Computed values

| Formula | Functional | Remark | Defect segregation energy, E_seg, from the NiAl bulk to the boundary (negative for attraction) [eV] |
|---|---|---|---|
| vacancy-mediated diffusion of substitutional Nb paired with a vacancy on the Ni sublattice along the Σ3 (111)[11̄0] symmetric tilt boundary of CsCl-type NiAl | GGA-PBEsol | not checked against measurements; the defect's lowest form includes an antisite, and might come apart | -1.28 |